First-principles data

[LDA] tetragonal Li2O (lithia) [P42/mnm], (101)-oriented surface, thickness t = 12.4 Å (remark: doubtful: it includes the strain energy of another functional's geometry): γ_surf = 0.97 J/m²
[MEAM (force field)] (100)-oriented tetragonal Co3Cu4 surface [I4mm], thickness t = 6.2 Å: γ_surf = 1.67 J/m²
[SevenNet-l3i5 (machine-learned potential)] (110)-oriented cubic YAg2Al surface [Fm-3m], thickness t = 7.1 Å: γ_surf = 0.96 J/m²
[vdW-DF-C09] (100)-oriented tetragonal Cu2NiAsS4 surface [I-42m], thickness t = 5.2 Å (remark: doubtful: it includes the strain energy of another functional's geometry): γ_surf = 0.78 J/m²
[HSEsol] (10-10)-oriented hexagonal Sr2NiCu surface [P63/mmc], thickness t = 7.2 Å (remark: doubtful: it includes the strain energy of another functional's geometry): γ_surf = 0.79 J/m²
[r2SCAN+D3(BJ)] InGa3Al2N6 [C2], (100) surface, 4.8 Å film (remark: doubtful: it includes the strain energy of another functional's geometry): γ_surf = 2.42 J/m²
[r2SCAN+SOC] CaPtAl [Pbcm], (010) surface, 7.5 Å film (remark: doubtful: it includes the strain energy of another functional's geometry): γ_surf = 1.41 J/m²
[EAM (force field)] (001)-oriented orthorhombic Pd4Ag surface [Immm], thickness t = 6.9 Å: γ_surf = 1.90 J/m²
[HSE06] (010)-oriented monoclinic Al2B2N3As surface [Cm], thickness t = 5.3 Å (remark: doubtful: it includes the strain energy of another functional's geometry): γ_surf = 1.06 J/m²
[HSE06] LuVO3 [Pnma], (001) surface, 5.1 Å film (remark: doubtful: it includes the strain energy of another functional's geometry): γ_surf = 1.51 J/m²
[HISS] (110)-oriented tetragonal MoRu2Ni2 surface [I4mm], thickness t = 3.7 Å (remark: doubtful: it includes the strain energy of another functional's geometry): γ_surf = 2.61 J/m²
[PBEsol] SrRhGa [P4/nmm], (101) surface, 11.2 Å film: γ_surf = 1.07 J/m²
[EAM (force field)] (110)-oriented fcc ruthenium metal surface, thickness t = 12.0 Å: γ_surf = 2.90 J/m²
[LDA] (11-20)-oriented corundum-type indium(III) oxide surface, thickness t = 11.0 Å (remark: doubtful: it includes the strain energy of another functional's geometry): γ_surf = 1.56 J/m²
[r2SCAN+SOC] (001)-oriented triclinic Ba2Sr2Ca3 surface [P-1], thickness t = 17.4 Å (remark: doubtful: it includes the strain energy of another functional's geometry): γ_surf = 0.47 J/m²
[HSE06] CoPtNiAl [R3m], (11-20) surface, 6.7 Å film (remark: doubtful: it includes the strain energy of another functional's geometry): γ_surf = 1.42 J/m²
[MACE-MPA-0 (machine-learned potential)] NdCoSb2 [P4/nmm], (100) surface, 4.3 Å film: γ_surf = 0.74 J/m²
[HSE06] (110)-oriented orthorhombic ordered SnS0.5SeTe0.5 surface [Imm2], thickness t = 10.9 Å (remark: doubtful: it includes the strain energy of another functional's geometry): γ_surf = 0.23 J/m²
[r2SCAN] (10-11)-oriented hexagonal CaMg6Zn6 surface [P6/mmm], thickness t = 12.6 Å: γ_surf = 0.91 J/m²
[r2SCAN] (110)-oriented tetragonal Ti2FePtSb2 surface [I-42d], thickness t = 4.3 Å: γ_surf = 1.58 J/m²
[PBEsol] (100)-oriented tetragonal MnAu2Ag surface [I-4m2], thickness t = 6.0 Å: γ_surf = 1.38 J/m²
[PET-OMat-S (machine-learned potential)] (010)-oriented monoclinic Pd5Au surface [C2/m], thickness t = 16.6 Å: γ_surf = 1.52 J/m²
[BEEF-vdW] (100)-oriented tetragonal TaNb2Ge2 surface [P4/mbm], thickness t = 10.2 Å (remark: doubtful: it includes the strain energy of another functional's geometry): γ_surf = 2.07 J/m²
[HSE06] (11-20)-oriented rhombohedral ordered Mg0.2Cd0.4Hg0.4Te surface [R3m], thickness t = 4.6 Å: γ_surf = 0.17 J/m²
[HSE06] (11-20)-oriented trigonal HgZn2S2Se surface [P3m1], thickness t = 9.9 Å: γ_surf = 0.29 J/m²
[HSE06] (001)-oriented tetragonal CoNi4 surface [I4/m], thickness t = 3.5 Å (remark: doubtful: it includes the strain energy of another functional's geometry): γ_surf = 1.70 J/m²
[PBEsol] (100)-oriented tetragonal BaScSi surface [P4/nmm], thickness t = 11.9 Å: γ_surf = 0.92 J/m²
[optB88-vdW] Sc3RhCu2 [P-3m1], (10-10) surface, 11.8 Å film (remark: doubtful: it includes the strain energy of another functional's geometry): γ_surf = 1.67 J/m²
[r2SCAN] Ta6W5Al [Immm], (001) surface, 13.6 Å film: γ_surf = 3.14 J/m²
[PBEsol] (100)-oriented orthorhombic PdGa3 surface [Cmcm], thickness t = 5.1 Å: γ_surf = 0.98 J/m²
[r2SCAN+rVV10] Ru2Co3 [Immm], (001) surface, 12.6 Å film (remark: doubtful: it includes the strain energy of another functional's geometry): γ_surf = 3.40 J/m²
[HSE06] (010)-oriented orthorhombic Ru3CuAl6 surface [Amm2], thickness t = 8.7 Å (remark: doubtful: it includes the strain energy of another functional's geometry): γ_surf = 1.77 J/m²